DFT results

M06-2X predicts that AlBiTe [#62] (on the lattice of InBiTe) has a calculated band gap of 3.1 eV. WC predicts that ZrMoCN [#160] (at 12 GPa) has a calculated band gap of 0.0 eV. r²SCAN predicts that Cd₂Zr₃O₈ [#12] (+1.5% biaxial strain in the (010) plane) has a calculated band gap of 3.6 eV. GW (G0W0@r²SCAN) predicts that Li₃BiO₄ [#139] has a calculated band gap of 2.6 eV.